ZrHfO4 (space group Pc, #7), scandium substitutional on hafnium complexed with a hydrogen interstitial defect (Sc(Hf)–H(i)), polar orthorhombic phase, Hf and Zr in alternate (001) planes, charge +1, spin 1/2, about C1 symmetry, nucleus: O with 1 Sc at 2.15 Å, 1 Hf at 2.26 Å and 1 Zr at 2.28 Å, with the most spin; DFT-HSE06; ¹⁷O Fermi contact term: -46.8 MHz; anisotropic part b of the ¹⁷O hyperfine interaction (A∥ = a_iso + 2b): -122 MHz; ¹⁷O CQ: -13.8 MHz; quadrupole asymmetry parameter: 0.03; site spin magnetisation (Voronoi-cell integration): 0.815 electrons; l = 0 projected spin population in the atom's PAW sphere: 0.012 electrons
a-InGaO (In:Ga = 2:1), Ga atom (bonded to 6 O; 3.74 Å from the defect) at an O vacancy holding two H (charge +2; as one H on metal and a hydroxyl; the missing O was bonded to 2 In and 2 Ga; nearest metals Ga at 1.9 Å, In at 2.2 Å, In at 2.3 Å, Ga at 3.3 Å and Ga at 3.5 Å); DFT-r2SCAN (remark: such values missed their lab check; a learned potential made the glass); ⁷¹Ga C_Q: -20.2 MHz; η (EFG): 0.77
wurtzite AlN with Ga on 4.17% of the cation sites and Gd on 4.17% of the cation sites, stress-free, one quasi-random Al44Ga2Gd2N48 cell, single domain; r²SCAN+rVV10 (remark: not checked against measurements); e33: 1.50 C m⁻²; e31: -0.59 C m⁻²; e15: -0.35 C m⁻²; piezoelectric modulus e31,f of a laterally clamped film: -1.06 C m⁻²
zinc-blende ZnS (space group F-43m, #216), sulfur vacancy (V(S)), total magnetization (μB): 1 for q = +1, 0 for q = 0; DFT-r2SCAN (remark: one charge is never the lowest (negative U); one vibration describes it poorly; such values missed their lab check); accepting-mode phonon energy ħΩ for charge state +1, along the +1/0 configuration coordinate: 9 meV; electron–phonon coupling strength (Huang–Rhys factor) in charge state 0, from the geometry of charge state +1: 87; accepting-mode phonon energy ħΩ for charge state 0, along the +1/0 configuration coordinate: 14 meV; spectral width of the emission at T = 0 K (e⁻ capture, initial q = +1): 0.24 eV
ZnO, indium substitutional on zinc complexed with a nitrogen substitutional on oxygen (In(Zn)–N(O)), charge +1, spin 1/2, about C1 symmetry, nucleus: O with 4 Zn at 1.97 to 1.99 Å, 3.12 Å from the atom with the most spin; r²SCAN on HSE06 geometries; ¹⁷O CQ: -0.67 MHz; site spin magnetisation (Voronoi-cell integration): 0.053 electrons
Si(100)-2×1 saturated with coadsorbed OH and H (one pair per dimer, all OH on one side of the row), reaction O-H* + O-Sn(NMe2)3* → (O)2Sn(NMe2)2* + HNMe2 (later ligand exchange; following O-H* + Sn(NMe2)4 → O-Sn(NMe2)3* + HNMe2; the grafted Sn is bonded to one O of the surface), periodic cell with a 1.18 nm² cross section; r²SCAN+rVV10 (remark: its k-points omit Γ, so the gap may be too wide; may be largely strain); E_HOMO − E_vac of the slab after the reaction step with any gaseous product removed: -4.34 eV; lowest unoccupied energy level of the product slab with respect to vacuum, without any gaseous by-product: -2.84 eV
Mo(N(CH3)2)4 adsorbed on Si-terminated tetragonal MoSi2(112) precovered with 4.8 CH3 per nm², simulation cell of 1.65 nm² in the surface plane; RPBE//rev-vdW-DF2 (remark: the same calculation in rev-vdW-DF2 missed its lab check on clean surfaces); E_ads (negative if bound): 0.33 eV
a-SiO2 after densification, reaction Si-O + NH3 → Si-NH2 + H-O of one molecule with one Si-O bond, for one 1.63 Å Si–O bond selected for low product energy, attacked Si coordinated by 4 O, leaving O by 2 Si, Si–O–Si angle 138°; r²SCAN+rVV10 (remark: the glass is a bond-switching model); zero-point energy correction to the transition-state energy relative to the free gas and the empty glass: 0.13 eV
the reaction N2H4* → NH2NH* + H* on Ir(111) precovered with 1.9 hfac per nm², 1.61 nm² cell, hfac: hexafluoroacetylacetonate; r²SCAN+rVV10//rev-vdW-DF2 (remark: the same calculation in rev-vdW-DF2 missed its lab check on clean surfaces' barriers; the barrier may be too high, as the path starts above the reactants' lowest state; any barrier to entering the layer is left out); energy of the activated complex relative to the reactant in the gas phase: -1.44 eV
hexagonal GeO2, iron interstitial defect (Fe(i)), best-case growth conditions for incorporation, μ_Fe = -0.33 eV with the elemental standard state as zero; r²SCAN with HSE06 band edges (remark: a lower state may be missing; an unsure finite-size correction; not checked against measurements); ΔEf(q = +4) with the Fermi energy at the VBM: -6.13 eV; ΔEf(q = +3) with the Fermi energy at the VBM: -6.65 eV
monoclinic HfO2 (space group P21/c), Be on Hf's site, charge -1, spin 1/2, about C1 symmetry, nucleus: Hf with 7 O at 2.02 to 2.34 Å, 2.11 Å from the atom with the most spin; PBEsol on HSE06 geometries (remark: this charge is never the stable one); site spin magnetisation (Voronoi-cell integration): -0.010 electrons
the reactant complex of the gas-phase abstraction Ti(CH3CH(CH3)O)4 + OH → Ti(CH3CH(CH3)O)3(CH3C(CH3)O) + H2O, doublet; PW6B95-D3(BJ)//ωB97X-D3(BJ) (remark: not checked against measurements); 298 K enthalpy referenced to the isolated reactants: -26.2 kJ/mol
α-Al2O3, zinc substitutional on aluminum complexed with a hydrogen interstitial defect (Zn(Al)–H(i)), +1 charge state, S = 1/2, symmetry close to C1; DD-PBE0 on HSE06 geometries; total aluminum spin population: -0.02 electrons; total hydrogen spin population: 0.00 electrons; total oxygen spin population: 1.02 electrons; total zinc spin population: 0.01 electrons
isolated Bi adatom at the B-type step (triangular microfacet) on Zn(0001); RPBE (remark: the same calculation in r2SCAN+rVV10 missed its lab check on metal adatoms; the adatom is metastable, as it's lower once it enters or rearranges the surface); adsorption energy at the step foot, relative to the free atom (negative = bound): -2.173 eV
bimolecular gas-phase abstraction step CH3 + SnCl2 → CH3Cl + SnCl; transition-state theory with Eckart tunneling on ωB97M-V//ωB97X-D3(BJ); log₁₀ of the second-order rate constant (cm³ molecule⁻¹ s⁻¹) in the infinite-pressure limit at 100 °C: -23.2; log₁₀ of the second-order rate constant (cm³ molecule⁻¹ s⁻¹) in the infinite-pressure limit at 200 °C: -21.0; log₁₀ of the second-order rate constant (cm³ molecule⁻¹ s⁻¹) in the infinite-pressure limit at 300 °C: -19.5; log₁₀ of the second-order rate constant (cm³ molecule⁻¹ s⁻¹) in the infinite-pressure limit at 400 °C: -18.4
hydroxylated monoclinic ZrO2(-111), with 4.5 bridging OH per nm², surface Zr atom (bonded to 6 O, and to O of the adsorbate; 1.3 Å below the adsorbate-free surface's top heavy atom) beside the adsorbed product of the step O-Hf(NEtMe)3* + H2O → O-Hf(NEtMe)2(OH)* + HNEtMe (earlier: Hf(NEtMe)4 binds at O-H and loses NEtMe as HNEtMe), coverage 0.75 per nm²; PBEsol ΔSCF on r²SCAN+rVV10 geometries (remark: its lab check passed, but had no case like this; its calibration, in a metal, may not carry over; the product may have lower forms; less sure, as electrons probably drifted into a level that the hole pulls down; less sure for a transition metal in a compound); Zr 3d5/2 binding energy (referenced to the vacuum level of the adsorbate-free surface, calibrated to one measured line): 186.05 eV